Simulation summary

[r2SCAN] HfZrO4 [Pc], Ag on Hf's site, net spin 2 μB at charge +1 and 1 μB at charge 0, in a metastable form at charge 0 (remark: the same atoms are lower as another defect; the spin is unsure; one charge would lose its carrier to a band; such values missed their lab check): effective phonon energy (charge +1, along the +1/0 configuration coordinate) = 21 meV, relaxation energy (charge 0, from the geometry of charge +1) = 0.80 eV, Huang Rhys factor (charge 0, from the geometry of charge +1) = 21, effective phonon energy (charge 0, along the +1/0 configuration coordinate) = 29 meV, emission width at 0 K (electron capture at charge +1) = 0.47 eV
[r2SCAN] alpha-quartz SiO2, boron replacing silicon next to germanium replacing silicon, total magnetization (μB): 1 for q = 0, 0 for q = -1 (remark: such values missed their lab check): effective phonon energy (charge 0, along the 0/-1 configuration coordinate) = 25 meV, relaxation energy (charge -1, from the geometry of charge 0) = 2.19 eV, Huang Rhys factor (charge -1, from the geometry of charge 0) = 34, effective phonon energy (charge -1, along the 0/-1 configuration coordinate) = 59 meV, emission width at 0 K (electron capture at charge 0) = 0.60 eV
[r2SCAN] m-HfO2, lutetium replacing hafnium next to lutetium replacing hafnium, total magnetization (μB): 1 for q = +1, 0 for q = 0 (remark: one charge would lose its carrier to a band; such values missed their lab check): effective phonon energy (charge +1, along the +1/0 configuration coordinate) = 17 meV, relaxation energy (charge 0, from the geometry of charge +1) = 0.82 eV, Huang Rhys factor (charge 0, from the geometry of charge +1) = 25, effective phonon energy (charge 0, along the +1/0 configuration coordinate) = 24 meV, emission width at 0 K (electron capture at charge +1) = 0.46 eV
[DD-r²SCAN] InGaZnO4 [P2/m], indium vacancy next to a hydrogen interstitial defect, with an ordered cation distribution, In sublattice site surrounded by 6 O at 2.19 Å on average, net spin moment 2 μB when the charge is +2 and 1 μB when it is +1 (remark: the same atoms are lower as another defect; one vibration describes it poorly; such values missed their lab check): effective phonon energy (charge +2, along the +2/+1 configuration coordinate) = 15 meV, Huang Rhys factor (charge +1, from the geometry of charge +2) = 76, effective phonon energy (charge +1, along the +2/+1 configuration coordinate) = 26 meV, emission width at 0 K (electron capture at charge +2) = 0.35 eV
[HSE06] α-Al2O3 [R-3c], Na on Al's site, net spin 3 μB at charge +1 and 2 μB at charge 0 (remark: the spin is unsure; such values missed their lab check): effective phonon energy (charge +1, along the +1/0 configuration coordinate) = 59 meV, relaxation energy (charge 0, from the geometry of charge +1) = 1.25 eV, Huang Rhys factor (charge 0, from the geometry of charge +1) = 17, effective phonon energy (charge 0, along the +1/0 configuration coordinate) = 66 meV, emission width at 0 K (electron capture at charge +1) = 0.55 eV
[DD-r²SCAN] cubic Y2O3 [Ia-3], manganese replacing yttrium, yttrium site having 6 oxygen neighbours, mean distance 2.28 Å, excess of spin-up over spin-down worth 4 μB at charge +2 and 3 μB at charge +1 (remark: the same atoms are lower as another defect; such values missed their lab check): effective phonon energy (charge +2, along the +2/+1 configuration coordinate) = 32 meV, relaxation energy (charge +1, from the geometry of charge +2) = 1.51 eV, Huang Rhys factor (charge +1, from the geometry of charge +2) = 39, effective phonon energy (charge +1, along the +2/+1 configuration coordinate) = 35 meV, emission width at 0 K (electron capture at charge +2) = 0.62 eV
[DD-r²SCAN] wurtzite GaN [P63mc], Fe on Ga's site next to interstitial F, net spin 3 μB at charge +1 and 4 μB at charge 0, in a metastable form at charge +1 (remark: the same atoms are lower as another defect; the pair isn't bound at some charges; such values missed their lab check): effective phonon energy (charge +1, along the +1/0 configuration coordinate) = 28 meV, relaxation energy (charge 0, from the geometry of charge +1) = 0.50 eV, Huang Rhys factor (charge 0, from the geometry of charge +1) = 11, effective phonon energy (charge 0, along the +1/0 configuration coordinate) = 38 meV, emission width at 0 K (electron capture at charge +1) = 0.41 eV
[DD-r²SCAN] wurtzite ZnO [P63mc], Cu on Zn's site, net spin 2 μB at charge +1 and 1 μB at charge 0 (remark: such values missed their lab check): effective phonon energy (charge +1, along the +1/0 configuration coordinate) = 38 meV, relaxation energy (charge 0, from the geometry of charge +1) = 0.83 eV, Huang Rhys factor (charge 0, from the geometry of charge +1) = 19, effective phonon energy (charge 0, along the +1/0 configuration coordinate) = 39 meV, emission width at 0 K (electron capture at charge +1) = 0.47 eV
[HSE06] Si2N2O [Cmc21], scandium replacing silicon, total magnetization (μB): 2 for q = +1, 1 for q = 0 (remark: such values missed their lab check): effective phonon energy (charge +1, along the +1/0 configuration coordinate) = 53 meV, relaxation energy (charge 0, from the geometry of charge +1) = 0.97 eV, Huang Rhys factor (charge 0, from the geometry of charge +1) = 14, effective phonon energy (charge 0, along the +1/0 configuration coordinate) = 61 meV, emission width at 0 K (electron capture at charge +1) = 0.64 eV
[r2SCAN] monoclinic ZrO2 [P21/c], gallium replacing zirconium, overall spin moment 2 μB when the defect charge is +1, 1 μB when it is 0, metastable arrangement when it is 0 (remark: the same atoms are lower as another defect; such values missed their lab check): effective phonon energy (charge +1, along the +1/0 configuration coordinate) = 24 meV, relaxation energy (charge 0, from the geometry of charge +1) = 1.02 eV, Huang Rhys factor (charge 0, from the geometry of charge +1) = 27, effective phonon energy (charge 0, along the +1/0 configuration coordinate) = 32 meV, emission width at 0 K (electron capture at charge +1) = 0.48 eV
[HSE06] ZrSiO4 [I41/amd], lanthanum replacing zirconium, total magnetization (μB): 2 for q = +1, 1 for q = 0 (remark: such values missed their lab check): effective phonon energy (charge +1, along the +1/0 configuration coordinate) = 33 meV, relaxation energy (charge 0, from the geometry of charge +1) = 1.25 eV, Huang Rhys factor (charge 0, from the geometry of charge +1) = 26, effective phonon energy (charge 0, along the +1/0 configuration coordinate) = 42 meV, emission width at 0 K (electron capture at charge +1) = 0.67 eV
[r2SCAN] fluorite CaF2, calcium vacancy, total magnetization (μB): 1 for q = -1, 0 for q = -2 (remark: such values missed their lab check): effective phonon energy (charge -1, along the -1/-2 configuration coordinate) = 33 meV, relaxation energy (charge -2, from the geometry of charge -1) = 3.18 eV, Huang Rhys factor (charge -2, from the geometry of charge -1) = 92, effective phonon energy (charge -2, along the -1/-2 configuration coordinate) = 32 meV, emission width at 0 K (electron capture at charge -1) = 0.96 eV